Within PBE+D2, a sheet of Zn2PBr in R3m (2 layers) (remark: doubtful) is found to have an electron affinity of 4.02 eV. A (100)-oriented surface of tetragonal hafnium(IV) oxide (14.2 Å thin film) was studied in HSE06@PBE, where its electron affinity equals 1.31 eV. In the lab, HfO2 (phase not stated) shows an electron affinity of 2.7 eV. A nanosheet of Sn3Ge5S3Se5 in Pm (1-layer) was studied in rev-vdW-DF2 (remark: doubtful), where its electron affinity equals 4.05 eV. A (100)-oriented surface of GeSiO4 in Cmmm (15.3 Å thin film) was studied in HSE06@PBE, where its electron affinity equals 4.97 eV. Within GGA-PBEsol, a (11-20)-oriented surface of Al2PAs in P3m1 (9.8 Å thin film) is found to have an electron affinity of 3.97 eV. The (100) surface of InAl2As3 in I-4m2 (4.1 Å film) was studied in GGA-PBEsol, where its electron affinity equals 3.76 eV. Within RPBE, a (11-20)-oriented surface of In5NP2As2 in R3m (4.2 Å thin film) is found to have an electron affinity of 3.36 eV. Within r²SCAN, a (110)-oriented surface of 3C-carborundum (H-terminated 14.0 Å slab) is found to have an electron affinity of 3.22 eV.